{"formula": "Ti₃Co₉Si₁₆B₂O₅₀", "sg": "Cm", "xc": "r2SCAN+U+rVV10", "remark": "the magnetic order is undecided", "net magnetic moment μ [μB per atom]": 0.34}
{"formula": "RhRbS₂", "sg": "R3̄m", "xc": "HSE06", "computed band gap Eg [eV]": 2.19}